DFT results

## hexagonal PbPt, (10$\bar{1}$0) surface, terminated by Pb over 2 Pt
r²SCAN results
tensile surface stress averaged over directions: 0.9 N/m

## Sn$_{2}$TiO$_{4}$ [P4$_{2}$/mbc], nitrogen on the oxygen site, lattice site 8h, frac. coords 0.1 0.62 0, in the growth limit where the defect forms most readily
r²SCAN with HSE06 band edges results
remark: further charges may be stable
formation energy with Fermi level in mid gap: 1.44 eV

## CdCu$_{2}$SiTe$_{2}$S$_{2}$ [C2], (110) surface, terminated by half a plane of Cd over S, from the bulk band edges
HSE06 results
ionization energy: 5.61 eV

## Ga$_{3}$Ru [P4$_{2}$/mnm], (111) surface, terminated by half a plane of Ga over Ga
r²SCAN results
surface energy: 1.39 J/m2

## Ba$_{2}$BO$_{3}$Br [P$\bar{3}$m1], silicon on the boron site
HSE06 results
transition level above valence band (+1/0): 3.06 eV
transition level below conduction band (+1/0): 1.82 eV
transition level above valence band (0/-1): 3.67 eV
transition level below conduction band (0/-1): 1.21 eV

## Hg$_{7}$K$_{2}$ [P$\bar{3}$m1], (10$\bar{1}$0) surface, terminated by Hg over K
r²SCAN results
tensile surface stress averaged over directions: 0.1 N/m

## AuBaSF [Cmme], vacant gold site
DD-RSH-CAM results
transition level above valence band (+1/-1): 0.32 eV
transition level below conduction band (+1/-1): 2.82 eV

## Zr$_{8}$C$_{2}$N$_{3}$ [C2/m], (110) surface, terminated by 2 Zr over CN
r²SCAN results
work function: 2.89 eV

## 2H-WS2 [P63/mmc], H on S's site, in the growth that favours it most
r²SCAN+rVV10 with HSE06 band edges results
formation energy with Fermi level at valence band top (charge +1): 2.04 eV
formation energy with Fermi level at valence band top (charge 0): 2.38 eV
formation energy with Fermi level at valence band top (charge -1): 3.40 eV
formation energy with Fermi level at valence band top (charge -2): 5.17 eV
formation energy with Fermi level at valence band top (charge -3): 7.53 eV

## KDy(SO4)2·H2O [P21/c], (010) surface, ending in OH over OH and O, from the bulk band edges
r²SCAN results
remark: 4f levels left out
electron affinity: 1.49 eV

## zinc blende Si$_{0.5}$Ge$_{0.5}$, complex formed by antimony on the silicon site and tin on the germanium site, alloy in an ordered configuration
r²SCAN results
lowest energy found relative to the nearest pair (charge +1, 4.6 Å apart): 0.00 eV

## polar orthorhombic HfO$_{2}$ [Pca2$_{1}$], complex formed by lanthanum on the hafnium site and tantalum on the hafnium site
r²SCAN results
remark: some electrons of La_Hf–Ta_Hf(-4) may be the host's own; La_Hf–Ta_Hf(-4) may not be converged; some electrons of Ta_Hf(-3) may be the host's own
binding energy (positive if they attract) (La_Hf(-1) + Ta_Hf(-3) → La_Hf–Ta_Hf(-4)): 0.01 eV